1. wurtz-stannite Cu$_{2}$HgSiS$_{4}$, Sn substituting for S (site 1 of 3), 1 in every 16 substituted: MS-PBEl (remark: doubtful: it includes the strain energy of another functional's geometry) substitution energy 1.94 eV
2. Ba1 O3 Sn1 [Imma], Na substituting for Ba, 1 in every 6 substituted: HSE06 hybrid DFT (remark: doubtful: it includes the strain energy of another functional's geometry) substitution energy 5.97 eV
3. C40 CrSi$_{2}$ [P6$_{2}$22], Cl substituting for Si, 1 in every 18 substituted: r2SCAN meta-GGA substitution energy 4.54 eV
4. S3 Se2 Te1 Zr3 [P3m1], Sb substituting for Zr (next to 6 S), 1 in every 12 substituted: HSE06+D3(BJ) substitution energy 4.75 eV
5. In4 P3 Sb1 [Amm2], Te substituting for Sb, 1 in every 4 substituted: DFT (PBEsol) substitution energy 0.05 eV
6. Al6 Cu6 Ti1 [C2/m], Ge substituting for Al (site 2 of 3), 1 in every 12 substituted: HSE06 hybrid DFT (remark: doubtful: it includes the strain energy of another functional's geometry) substitution energy 0.60 eV
7. Co1 Mn1 V6 [P4/mmm], Ni substituting for Co, 1 in every 4 substituted: MACE-MPA-0 (machine-learned potential) substitution energy 0.32 eV
8. Al5 Mo1 [R$\bar{3}$c], Mg substituting for Mo, 1 in every 8 substituted: r²SCAN+D3(BJ)-ATM+SOC substitution energy 2.78 eV
9. Sc1 Sn1 Te1 [P4/nmm], Ti substituting for Sc, 1 in every 8 substituted: mBEEF (remark: doubtful: it includes the strain energy of another functional's geometry) substitution energy 1.25 eV
10. Ba1 Ca1 Ga2 Zn2 [P$\bar{3}$m1], Cd substituting for Ga, 1 in every 8 substituted: DFT (PBEsol) substitution energy 0.44 eV
11. Co2 Hf3 Zr1 [Pmc2$_{1}$], Ni substituting for Co (next to 5 Hf and 2 Zr), 1 in every 8 substituted: r2SCAN meta-GGA substitution energy -0.31 eV
12. Nb7 Ta2 [C2/m], W substituting for Nb (site 1 of 4), 1 in every 28 substituted: r²SCAN+rVV10 (remark: doubtful: it includes the strain energy of another functional's geometry) substitution energy -0.05 eV
13. Pd20Te7 [R-3], Au substituting for Pd (site 3 of 4), 1 in 20: HSE06 hybrid DFT substitution energy 0.81 eV
14. Cr3 Fe1 Nb2 [R$\bar{3}$m], Sc substituting for Nb, 1 in every 8 substituted: MACE-MPA-0 (machine-learned potential) substitution energy 0.12 eV
15. Ga4 S1 Te3 [P$\bar{3}$m1], Cd substituting for Ga (site 2 of 4), 1 in every 24 substituted: DFT-LDA (remark: doubtful: it includes the strain energy of another functional's geometry) substitution energy 0.87 eV
16. Al1 Cu1 Ni1 Pt1 [Pmmm], Fe substituting for Ni, 1 in every 8 substituted: r2SCAN meta-GGA substitution energy 0.78 eV
17. Al1 La2 O1 Sr1 [P2/m], Cl substituting for O, 1 in every 6 substituted: DFT (PBEsol) substitution energy 3.56 eV
18. Ag1 Na2 P1 [Cmcm], Ca substituting for Na, 1 in every 16 substituted: r²SCAN+rVV10 substitution energy -0.51 eV
19. Co1 Ge1 Ti1 [Pnma], Al substituting for Ge, 1 in every 8 substituted: r2SCAN meta-GGA substitution energy 0.69 eV
20. Cd1 Cu2 Se4 Si1 [Pmn2$_{1}$], Bi substituting for Si, 1 in every 4 substituted: DFT-LDA (remark: doubtful: it includes the strain energy of another functional's geometry) substitution energy 1.74 eV
21. β-PbO2 [P42/mnm], C substituting for O, 1 in 16: LAK (remark: doubtful: it includes the strain energy of another functional's geometry) substitution energy 6.84 eV
22. Al2 La1 Si1 Zn1 [I4mm], Sr substituting for La, 1 in every 9 substituted: DFT (PBEsol) substitution energy 0.75 eV
23. In3 Ni2 [P$\bar{3}$m1], Sb substituting for Ni, 1 in every 12 substituted: HSE06 hybrid DFT (remark: doubtful) substitution energy 2.16 eV
24. Ta3 W5 [Im$\bar{3}$m], Nb substituting for Ta, 1 in every 12 substituted: DFT (PBEsol) substitution energy 0.11 eV
25. Cu [C2/m], substitutional Fe (site 1 of 2), 1 in every 27 substituted: DFT (PBEsol) substitution energy 0.85 eV
26. Sb2 Se3, Bi substituting for Se (site 1 of 2) in a sheet, 1 in every 18 substituted: HSE06 hybrid DFT (remark: doubtful: it includes the strain energy of another functional's geometry) substitution energy 1.66 eV
27. Ga1 In7 P6 Sb2 [Cm], Ge substituting for In (site 4 of 5), 1 in every 14 substituted: HSE06 hybrid DFT (remark: doubtful: it includes the strain energy of another functional's geometry) substitution energy 1.44 eV
28. Au1 La5 Sn2 [Pbam], As substituting for Sn, 1 in every 8 substituted: HSE06 hybrid DFT substitution energy -0.85 eV
29. C2 Hf1 Nb2 [C2/m], Y substituting for Hf, 1 in every 7 substituted: DFT-LDA (remark: doubtful: it includes the strain energy of another functional's geometry) substitution energy 1.11 eV
30. Ge1 Sn1 V6 [Pm$\bar{3}$], Sb substituting for Sn, 1 in every 4 substituted: DFT (PBEsol) substitution energy -0.60 eV
31. Hf1 Pd1 Sb1 [Pnma], Bi substituting for Sb, 1 in every 8 substituted: MACE-MPA-0 (machine-learned potential) substitution energy 1.08 eV
32. Pt2Al3 [P-3m1], Sn substituting for Al (11-fold site), 1 in 27: BEEF-vdW substitution energy 1.38 eV